At the r²SCAN+rVV10 level, the (102) surface of BiCuOSe (P4/nmm) shows a surface energy σ of 0.66 J/m2. According to r2SCAN, Mg4Cd2N (I41/amd) has a modulus of rigidity of 38 GPa and an E-modulus of 96 GPa. At the r2SCAN level, MgSb4O8 (#2) shows an E_form of -1.47 eV atom⁻¹. At the r²SCAN+U level, Ni8Rh15ZrO32 (#1) (remark: the magnetic order is undecided) shows a net magnetization of 0.27 μB/atom. At the r²SCAN+rVV10 level, GeTe2 (#14) shows an atomic volume of 35.9 Å³ per atom. According to r2SCAN, ordered CdSnSb1.5As0.5 (#5) has a net magnetization of 0.00 μB/atom. At the HSE06 with spin-orbit coupling where it matters, over all directions level, Ac3UO7 (#63) (remark: without spin-orbit coupling) shows an electron effective mass of 3.90 m₀. According to HSE06, wallisite (TlPbCuAs2S5) has a calculated Eg^dir of 2.29 eV and a calculated band gap with SOC of 2.00 eV.